First-principles data

ordered BaMgSi0.75Ge0.25 in Pm / HSE06 (remark: doubtful: it includes the strain energy of another functional's geometry) / enthalpy of mixing ΔH_mix from the Pnma end members BaMgSi and BaMgGe -0.012 meV/atom